DFT results

* 2×1 reconstruction of the clean Si(001) surface, reaction Si(SiH3)4(g) → Si(SiH3)3* + SiH3* (dissociative adsorption; the two halves go to facing atoms of two dimer rows) at whichever two nearby dimer atoms give the lowest path (bare Si and bare Si), 2.36 nm² slab cell: r2SCAN+rVV10 (remark: other bonds change too) zero-point correction to the reaction energy (from the separated reactants to the product) 0.02 eV
* otherwise H-terminated Ge(001)-(2×1), reaction SbH3(g) → SbH2* + H* (dissociative adsorption; SbH2 goes to the Sn atom and H to the Ge atom) at the two atoms of one dimer (bare Ge and bare Sn), 2.56 nm² slab cell: r2SCAN+rVV10 (remark: one fragment hasn't reached its own site; other bonds change too) zero-point correction to the reaction energy (from the separated reactants to the product) 0.07 eV
* (100) germanium with a 2×1 dimer reconstruction and every dimer atom singly H-terminated, etch step F2(g) → F (on a further Ge and a further Ge) + F (on the site's neighbour Ge), with the surface's Ge-Ge parted (the first reaction of F2 near the Ge-Ge back bond of (*Ge)2(*GeH)GeF), periodic slab with a lateral area of 1.28 nm²: r2SCAN+rVV10 zero-point correction to the reaction energy (from the separated reactants to the product) 0.03 eV